With DFT-LDA, we obtain for a (001)-oriented surface of silver tin selenide (Ag<sub>4</sub>SnSe<sub>5</sub>) in I4/m (8.2 Å thin film) (remark: doubtful: it includes the strain energy of another functional's geometry) a γ<sub>surf</sub> of 0.6 J/m^2.
Calculations on an AsSSc<sub>2</sub>(11-20) slab in R-3m (9.3 Å thin film) with MS1 (remark: doubtful: it includes the strain energy of another functional's geometry) yield a γ<sub>surf</sub> of 1.2 J/m^2.
Calculations on an ordered Hf<sub>0.6</sub>Ti<sub>0.4</sub>C(010) slab in Immm (9.0 Å thin film) with MACE-MPA-0 (machine-learned potential) yield a γ<sub>surf</sub> of 2.0 J/m^2.
With r²SCAN, we obtain for a CdHg<sub>4</sub>S<sub>2</sub>Se<sub>3</sub>(100) slab in I-4m2 (4.3 Å thin film) a γ<sub>surf</sub> of 0.2 J/m^2.